DFT results

Task: estimate the DD-PBE0 on HSE06 geometries result for a P antisite on the In site complexed with C replacing P in InP (indium phosphide) (charge 0, spin 1/2, about Cs symmetry, nucleus: P with 4 In at 2.56 to 2.57 Å, 4.33 Å from the atom with the most spin) (remark: the isotropic part lacks core polarization).
Answer: isotropic ³¹P hyperfine coupling constant 87.6 MHz and axial hyperfine parameter b of phosphorus-31 (with A∥ = a + 2b) 7.73 MHz

Q: What does DD-PBE0 on HSE06 geometries give for Cu replacing Ga in GaP (gallium phosphide) (charge 0, spin 1, about C3v symmetry, nucleus: P with 1 Cu at 2.27 Å and 3 Ga at 2.34 Å, 2.27 Å from the atom with the most spin) (remark: sensitive to the k-mesh; rough, as it's sensitive to the k-mesh; the isotropic part lacks core polarization)?
A: The isotropic ³¹P hyperfine coupling constant is -6.62 MHz and the axial hyperfine parameter b of phosphorus-31 (with A∥ = a + 2b) is -5.00 MHz.